{"compound": "AgHg2InS4", "space_group": "I-42m", "method": "r²SCAN", "bulk modulus B [GPa]": 59}
{"compound": "Li3Cu2Al4", "space_group": "P-3m1", "method": "r²SCAN", "bulk modulus B [GPa]": 80}
{"compound": "Sc2NbN3", "space_group": "P-3m1", "method": "r²SCAN", "bulk modulus B [GPa]": 250}
{"compound": "Cu3Ga3Te4Se2", "space_group": "C2", "method": "r2SCAN+rVV10", "bulk modulus B [GPa]": 62}
{"compound": "Mn4FeAl5", "space_group": "C2/m", "method": "r²SCAN", "bulk modulus B [GPa]": 104}
{"compound": "NaY(SeO3)2", "space_group": "R3", "method": "r2SCAN+rVV10", "bulk modulus B [GPa]": 36}
{"compound": "chalcopyrite copper indium diselenide", "observed": "bulk modulus 75 GPa", "method": "r2SCAN+rVV10", "bulk modulus B [GPa]": 65}
{"compound": "Sr2Ca2As2O", "space_group": "I4/mmm", "method": "r2SCAN+rVV10", "bulk modulus B [GPa]": 59}